clean Pt(111) vs. amorphous SiO2 with 4.1 OH/nm², initial uptake of tricarbonyl(trimethylenemethane)ruthenium after the inhibitor acetylacetone (enol) (100 Pa; a layer with a one-molecule gap in each cell wherever it stays), at 10 Pa precursor / transition-state theory on rev-vdW-DF2//r²SCAN+rVV10 (no better than guessing on published processes) (remark: this method missed its lab check on sticking probabilities; first steps on ideal surfaces, not a film's selectivity; one patch of a glass that a learned potential made; the limits are for a further step that takes 1 s or no time; the reference surface relaxed to a lower form; the slab has a lower form; this approach missed its lab check on selectivity; uptake on Pt(111) may be too high) / lower limit of log10 of the uptake rate on Pt(111) over that on SiO2 (250 °C) 7.9 / lower limit of log10 of the uptake rate on Pt(111) over that on SiO2 (350 °C) 4.3 / upper limit of log10 of the uptake rate on Pt(111) over that on SiO2 (250 °C) 10.3 / upper limit of log10 of the uptake rate on Pt(111) over that on SiO2 (350 °C) 11.6